DFT results

rhombohedral ordered CdS₀.₈Se₀.₂ in R3m, under biaxial strain of +0.5% in the (0001) plane by r2SCAN -> calculated band gap 1.18 eV
monoclinic Sn₆Ru₅Co in C2/m, under biaxial strain of +1.2% in the (001) plane by PBEsol+DMFT -> calculated band gap 0.00 eV